Calculated properties

| Compound | Space group | Theory | Remark | Result | lab value |
|---|---|---|---|---|---|
| NiAs-type CoSe | P63/mmc | DFT (r2SCAN) | - | maximum local magnetic moment 1.54 Bohr magnetons; μ0M 0.53 T; absolute spin polarisation at the Fermi level 6 % | - |
| CaNi2CoO6 | C2/m | DFT (r2SCAN) | - | maximum local magnetic moment 1.59 Bohr magnetons; μ0M 0.00 T; energy of the lowest non-ferromagnetic order relative to the ferromagnetic state -7 meV per magnetic atom | - |
| manganese fluoride (MnF₂) | Fd3̄m | DFT (r2SCAN) | - | maximum local magnetic moment 4.03 Bohr magnetons; μ0M 0.00 T; energy of the lowest non-ferromagnetic order relative to the ferromagnetic state -51 meV per magnetic atom | MnF2 (rutile, P42/mnm): ordered moment 5 μB (for Mn) |
| Fe₂AsS₃ | Pm | DFT (r2SCAN) | - | maximum local magnetic moment 1.00 Bohr magnetons; μ0M 0.00 T; absolute spin polarisation at the Fermi level 0.0 %; energy of the lowest non-ferromagnetic order relative to the ferromagnetic state -6 meV per magnetic atom | - |
| Re-Ni-Ga compound ReNi₉Ga₂ | P4/mmm | DFT (r2SCAN) | the magnetic order is undecided | maximum local magnetic moment 0.30 Bohr magnetons; μ0M 0.06 T; absolute spin polarisation at the Fermi level 5 %; energy of the lowest non-ferromagnetic order relative to the ferromagnetic state 1 meV per magnetic atom | - |
| EuTa₄C₃N₂ | R3̄m | DFT (r2SCAN) | - | maximum local magnetic moment 6.54 Bohr magnetons; μ0M 0.00 T; absolute spin polarisation at the Fermi level 0.0 %; energy of the lowest non-ferromagnetic order relative to the ferromagnetic state -4 meV per magnetic atom | - |
| Eu-Rh-Ir compound Eu₂Rh₃Ir | P6₃/mmc | DFT (r2SCAN) | - | maximum local magnetic moment 6.69 Bohr magnetons; μ0M 1.40 T; absolute spin polarisation at the Fermi level 62 %; energy of the lowest non-ferromagnetic order relative to the ferromagnetic state 30 meV per magnetic atom | - |
| lithium manganese tantalum oxide (LiMnTaO₄) | Imma | r2SCAN+U | - | maximum local magnetic moment 4.01 Bohr magnetons; μ0M 0.00 T; energy of the lowest non-ferromagnetic order relative to the ferromagnetic state -12 meV per magnetic atom | - |